Computed values

r²SCAN run on BaCa4Te3Se2 (space group Cm), +2.4% isotropic strain within the (010) plane finished: mean atomic volume = 33.1 Å3/atom
vdW-DF3-opt2 run on CGa4Cl6O (space group R3m), 1 GPa finished: mean atomic volume = 23.7 Å3/atom